Simulation summary

Ba3HfZrO7 (space group Cmcm) by hybrid DFT (HSE06) (remark: doubtful: it includes the strain energy of another functional's geometry) → energy of mixing from Ba3Hf2O7 and Ba3Zr2O7 in the I4/mmm structure -0.117 meV/atom